monoclinic HfO2 (space group P21/c), vacancy of O next to a vacancy of O, charge -1, spin 1/2, on the O site with 4 Hf at a mean 2.20 Å and the O site with 4 Hf at a mean 2.20 Å, about Ci symmetry, nucleus: Hf with 6 O at 2.05 to 2.26 Å, 3.42 Å from the atom with the most spin, mean of 2 alike
functional: HSE
remark: hardly checked against measurements for such a metal; the orbital term is left out, and may be large; the isotropic part lacks core polarization
¹⁷⁷Hf A-tensor eigenvalue of smallest magnitude: 2.63 MHz
¹⁷⁷Hf principal hyperfine coupling constant (middle by magnitude): 3.15 MHz
hafnium-177 hyperfine interaction tensor eigenvalue farthest from zero: 6.70 MHz

tetragonal Li1 Ru1 Sn4 (space group I4/mcm, no. 140), geometry optimized at the r²SCAN level
functional: LAK + Boltzmann transport with a constant mean free path
remark: not checked against measurements
three-axis average of the transverse orbital MR at a field-mean free path product of 100 T nm: 2.4 %
three-axis average of the transverse orbital MR at a field-mean free path product of 1000 T nm: 65 %
orbital LMR at B × MFP = 100 T nm (mean of three axes): 0.99 %
orbital LMR at B × MFP = 1000 T nm (mean of three axes): 21 %

amorphous-phase Zn2SiO4, reaction Si-O + H2O → Si-OH + H-O of one molecule with one Si-O bond, scission of one typical 1.65 Å bond, first shell of attacked Si: 4 O, of departing O: 1 Si + 2 Zn, O-centered angles involving this bond 117° and 134°
functional: r²SCAN+rVV10
remark: this method missed its lab check on reaction energies; a learned potential made the glass; other bonds change too; the search is unsure in glasses with a metal
free energy change of the reaction at 25 °C with every gaseous species at 1 bar: 0.87 eV
free energy change of the reaction at 400 °C with every gaseous species at 1 bar: 1.54 eV
free energy change of the reaction at 900 °C with every gaseous species at 1 bar: 2.39 eV

amorphous ternary oxide containing gallium and zinc in a mole ratio of 2 to 1, O atom (bonded to 1 Ga and 2 Zn at 1.80 to 1.93 Å) (the 3rd highest in coupling of 3 such), pristine structure from quench run 2
functional: r²SCAN
remark: such values missed their lab check; a learned potential made the glass
¹⁷O NMR quadrupolar coupling parameter C_Q: 5.11 MHz
η_Q: 0.56

NH2/NH3-terminated AlN(0001), with NH2 on 3/4 and NH3 on 1/4 of the topmost Al atoms, reaction N-H* + Ru(acac)2(CO)2 → N-Ru(acac)(CO)2* + Hacac (Ru(acac)2(CO)2 = bis(acetylacetonato)dicarbonylruthenium), at a gas pressure of 10 Pa, in a 1.00 nm² simulation cell
functional: transition-state theory on ωB97M-V//r²SCAN+rVV10
remark: r2SCAN+rVV10 missed its lab check on sticking probabilities; a higher saddle may lie on the way; no saddle was found; the polar slab has an unscreened field
log10 of the probability of reaction per gas-surface collision at 250 °C: -10.9

gaseous InMe(nPr), name: methyl(propyl)indium
functional: ωB97M-V//ωB97X-D3(BJ)
In 5p contribution to the orbital occupied by the extra electron at the optimized anion geometry: 38 %
In 5s contribution to the orbital occupied by the extra electron at the optimized anion geometry: 29 %
C 2p contribution to the orbital occupied by the extra electron at the optimized anion geometry: 20 %
H 1s contribution to the orbital occupied by the extra electron at the optimized anion geometry: 4 %
C 2s contribution to the orbital occupied by the extra electron at the optimized anion geometry: 4 %
fraction of the excess-electron orbital not spanned by the occupied free-atom shells at the anion equilibrium geometry: 5 %

substitutional Cl on the Al site at the Σ5(210)[001] symmetric tilt grain boundary of CsCl-type NiAl, solute coverage of 1.36 nm⁻²
functional: RPBE
remark: not checked against measurements
E_seg at the most stable site vs. the same site type in bulk NiAl (negative if bound): -1.75 eV

hexagonal Sc5 Sn3 (space group P6_3/mcm, no. 193), geometry optimized at the r²SCAN level
functional: PBEsol + Boltzmann transport with a constant mean free path
remark: the same calculation in r2SCAN missed its lab check
apparent carrier concentration from the magnitude of the mean Hall coefficient at 295 K: 1.01 ×10²² cm⁻³
Hall mobility μ_H at 295 K per nanometer of mean free path: 1.70 cm2/V·s

Σ5 (210) symmetric tilt grain boundary about the [001] axis in L12 Al3Sc, with Ta substituting for Al, solute coverage of 2.68 nm⁻²
functional: r²SCAN + Landauer transport
remark: this method missed its lab check on pure metals' clean boundaries; may not be converged
excess specific resistance relative to the clean boundary: 1.15 fΩ m²
area-normalized resistance: 2.69 fΩ m²
average probability of electron reflection: 60.7 %
Landauer conductance per unit cross-sectional area: 0.2261 ×10¹⁵ S/m²

gas-phase reaction BH2(NHtBu) → BH2(NH2) + Me2C=CH2
functional: ωB97M-V//PBE0-D3(BJ)
remark: not checked against measurements
ΔrH(298 K): 67.2 kJ/mol
reaction Gibbs free energy at 298 K and 1 bar: 16 kJ/mol
reaction Gibbs free energy at 500 K and 1 bar: -19 kJ/mol
reaction Gibbs free energy at 700 K and 1 bar: -53 kJ/mol

aqueous-phase reaction of OH⁻ with SiH(OH)2-SiH3 (Si cluster model) that breaks the Si-Si bond, 3 additional explicit H₂O, etchant at 1 mol L⁻¹, associative reaction path
functional: ωB97M-V/C-PCM//B3LYP-D4
remark: this method missed its lab check
Gibbs free energy of the reactant complex relative to the separated reactants at 25 °C: -13.0 kJ/mol
Gibbs free energy of the first transition state (Si-O bond formation and H transfer) relative to the separated reactants at 25 °C: 26.2 kJ/mol
free energy of intermediate 1 (adduct) at 25 °C with respect to the separated reactants: 0.2 kJ/mol
ΔG_TS2 (Si-Si breaking, T = 25 °C, relative to the free reactants): 4.5 kJ/mol
free energy of intermediate 2, with the bond cleaved and a new group on the centre, relative to the isolated reactants at 25 °C: -36.1 kJ/mol
G(TS3, H transfer) − G(isolated reactants) at 25 °C: -28.6 kJ/mol

amorphous MgSiO3, reaction Si-O + HF → Si-F + H-O of one molecule with one Si-O bond, at one 1.61 Å bond picked as typical, with the attacked Si bonded to 4 O, and the leaving O to 2 Si and 1 Mg at angles of 126° and 130° to the bond
functional: rev-vdW-DF2 on r²SCAN+rVV10 geometries
remark: barely checked against measurements; a learned potential made the glass; other bonds change too; probably about 0.2 eV too low, to judge by coupled cluster on molecules; the search is unsure in glasses with a metal; includes the molecule's move from another atom, where it may react more easily; the attacked bond doesn't fully break; a higher saddle may lie on the way
activation energy E_a from the lowest-energy pre-reaction state at the bond: 1.38 eV